Simulation summary

Crystal & Case & Functional & Remark & Shortest pseudocubic lattice parameter [angstrom] & Intermediate pseudocubic lattice constant [angstrom] & Longest cell edge in the pseudocubic setting [angstrom] \\
\hline
Ba-doped antipolar orthorhombic Pbca Hf0.5Zr0.5O2 with 3.12% Ba on the cation sites and 1.56% charge-compensating O vacancies on the O sites & clamped to the polar phase's (001) plane at +3% biaxial strain, in its own lowest orientation, one quasi-random Zr16Hf15BaO63 cell & r2SCAN+rVV10 & not checked against measurements & 4.908 & 5.194 & 5.430 \\
monoclinic HfO2, space group P21/c, with Ca on 3.12% and W on 3.12% of cation sites & stress-free, one quasi-random Hf30CaWO64 cell & DFT-HSE06 & not checked against measurements & 5.133 & 5.176 & 5.306 \\